DFT results

[HSE06] GeO2, Cl migration by the interstitial mechanism, α-quartz, charge -1 (remark: this method missed its lab check): ΔE_m ([0 0 1] direction) = 0.15 eV
[r2SCAN] Al2.5Rh1.5C3 (R-3m), random alloy (remark: The cell didn't keep the structure that is given, since its atoms moved up to 0.9 Å from their sites, so its values are those of a distorted form; Its Rh was calculated without spin, though such an ion may have a moment. In our three tests the state with spin was the lower, so these values may be a wrong state's): alloy formation energy relative to the end members = 209.9 meV per atom, Ω (regular solution model) = 1.567 eV per shared site, mass density = 5.21 g/cm^3, excess volume relative to Vegard's law = 0.5 %
[r2SCAN] tetragonal double perovskite Sr2CdWO6 (I4/m), (001) surface, ending in O over 2 Sr and, on the other side, ending in CdWO4 over O: surface energy γ̄ (mean of top and bottom surfaces) = 1.17 J/m2, energy of filled surface states above the top of the valence band = 0.56 eV, directionally averaged mean tensile surface stress f = 1.3 N/m
[HSE06] CdInPSe (#160), chromium incorporated on the indium sublattice: trap level E_t − E_v (1+/0) = 0.17 eV, trap depth E_c − E_t (1+/0) = 1.19 eV, trap level E_t − E_v (0/1-) = 1.04 eV, trap depth E_c − E_t (0/1-) = 0.32 eV
[r2SCAN] orthorhombic MnNiGe (210) surface, terminated by Ge over Mn: electron work function = 4.76 eV
[r2SCAN+rVV10] CdIn4Sb4S (11-20) surface (#160), terminated by CdIn4Sb4S over CdIn4Sb4S: mean of the two principal surface stresses (tension positive) = 0.4 N/m
[PBE0] Si2N2O (Cmc21), C on N's site next to N on O's site: trap level E_t − E_v (2+/1+) = 0.59 eV, trap level E_t − E_v (1+/0) = 1.23 eV, trap level E_t − E_v (0/1-) = 2.64 eV, trap level E_t − E_v (1-/2-) = 3.83 eV
[r2SCAN with HSE06 band edges] La2Cu2O2TeS (#99), tellurium vacancy, in the growth regime where the defect forms most readily: defect formation energy at mid-gap = 2.10 eV
[r2SCAN with HSE06 band edges] Ti2Ni2AlBi (I-42d), O on Bi's site: ZPL for capture of a valence-band hole (initial charge state 0) = 0.43 eV, E_rel (h⁺ capture at q = 0) = 0.09 eV, luminescence peak if a centre of charge 0 captures a hole radiatively = 0.35 eV, luminescence band width at 300 K for capture of a hole by the defect with charge 0 = 0.16 eV
[r2SCAN] Co4Ir5 (001) surface (#71), terminated by Co2Ir over Co2Ir: electron work function = 4.57 eV
[PBE0] m-HfO2, calcium incorporated on the hafnium sublattice complexed with an interstitial lithium atom (remark: the host may rearrange around Ca_Hf–Li_i(+1)): trap level E_t − E_v (1+/1-) = 1.29 eV
[r2SCAN with HSE06 band edges] Sc4SeS5 (C2/m), Nd on Sc's site, site 4i at 0.18 0 0.12, in the growth that favours it most (remark: further charges may be stable): ΔE_f(q = 0) with the Fermi energy at the VBM = 0.60 eV
[r2SCAN+rVV10] BiAs3S6 (10-2) surface (#11), terminated by Bi over S: mean of the two principal surface stresses (tension positive) = 0.0 N/m
[r2SCAN+rVV10] Tl2Cu2Hf3Se8 (C2/m), (20-1) surface, ending in Tl over Se: mean of the two principal surface stresses (tension positive) = -0.1 N/m
[r2SCAN with HSE06 band edges] rock-salt CaO (#225), native calcium interstitial (remark: further charges may be stable): trap level E_t − E_v (2+/1+) = 5.15 eV, trap depth E_c − E_t (2+/1+) = 0.16 eV, trap level E_t − E_v (1+/0) = 5.27 eV, trap depth E_c − E_t (1+/0) = 0.04 eV
[r2SCAN with HSE06 band edges] ordered BeGe0.5Si0.5As2 (#82), antisite silicon on the germanium sublattice, in the growth regime where the defect forms most readily: defect formation energy at mid-gap = 0.01 eV
[r2SCAN] 4H-SiC, chlorine incorporated on the carbon sublattice complexed with a native carbon interstitial (remark: Cl_C–C_i(+1) has rearranged away from the named sites; Cl_C–C_i(0) has rearranged away from the named sites): trap level E_t − E_v (1+/0) = 2.27 eV
[HSE06] Sr3SnS4 (001) surface (#139), terminated by SrSnS2 over Sr2S2, from the bulk band edges: VBM depth below vacuum = 4.15 eV
[r2SCAN+rVV10 with HSE06 band edges] K6Na3GaSb4 (#194), manganese incorporated on the gallium sublattice: luminescence band width at 300 K for capture of a hole by the defect with charge -1 = 0.29 eV
[DD-RSH-CAM] norsethite BaMg(CO3)2 (#167), lanthanum incorporated on the barium sublattice: trap level E_t − E_v (2-/3-) = 7.91 eV, trap depth E_c − E_t (2-/3-) = 1.16 eV
[r2SCAN] tolovkite (IrSbS) (P213), neutral Sb vacancy, Sb-rich: E_f = 4.81 eV
[HSE06] Sr3In2O6 (I4/mmm), (103) surface, ending in Sr over 2 O, from the bulk band edges: VBM depth below vacuum = 3.87 eV
[r2SCAN] Cu3Al (101) surface (#139), terminated by a half-occupied layer of Cu over Cu and Al: outward relaxation of surface Cu atoms relative to the slab center = -0.25 Å
[r2SCAN with HSE06 band edges] HgGa4P4Se (#160), oxygen incorporated on the phosphorus sublattice, position 3a, x/a = 0, y/b = 0, z/c = 0.05: trap level E_t − E_v (1+/1-) = 0.67 eV, trap depth E_c − E_t (1+/1-) = 0.97 eV